Computed values

According to r2SCAN, NbNiB in Cmcm has a 300 K resistivity of 8-nm-wide square nanowires calculated with the r²SCAN functional of 33.6 uOhm cm.

At the the Wannier-Mott model (on r2SCAN's masses and permittivity) level, 4H-gallium selenide shows an a_exc (Wannier-Mott) of 37.0 angstrom and an exciton binding energy E_b (Wannier–Mott model) of 0.029 eV.